compound  space group  system  theory  defect formation enthalpy ΔHf [eV]
WNiIr  P21/m  neutral Ni vacancy, Ni-rich  r²SCAN  1.82
NaNbO₂  #187  neutral Na vacancy defect (v_Na), μ_Na at the Na-rich limit  r²SCAN  0.77